Computed values

- CoPdGeSi (space group #99): PBE compression modulus 153 GPa
- Hf₂Se₃S (space group #164): PBE+D3(BJ) compression modulus 37 GPa
- MgZn2Si3N6 (space group Cm): PET-OMAD-S+D3(BJ) (machine-learned potential) compression modulus 181 GPa
- Tl₂ZnICl₃ (space group #4): PET-OMAD-S (machine-learned potential) compression modulus 12 GPa
- TaW3C4 (space group Pm-3m): PBEsol compression modulus 380 GPa
- TiGeCSi (space group #156): MACE-MPA-0 (machine-learned potential) (remark: doubtful: it relaxed to a cell whose proportions differ from the given one's by over 8%) compression modulus 106 GPa
- bcc Fe (space group Im-3m): MEAM (force field) compression modulus 173 GPa; vs experiment: bulk modulus = 170 GPa (293 K)
- zinc-blende SiGe (space group F-43m): PBE compression modulus 74 GPa
- Sb₄Se₃TeS₂ (space group #8): PET-MAD-S 1.6+D3(BJ) (machine-learned potential) compression modulus 28 GPa
- RhIrO₄ (space group #65): MACE-MPA-0 (machine-learned potential) compression modulus 219 GPa
- Cu₃In₂AlO₆ (space group #12): PBEsol compression modulus 148 GPa
- BiSb₃Se₂Te₄ (space group #6): SevenNet-l3i5+D3(BJ) (machine-learned potential) compression modulus 43 GPa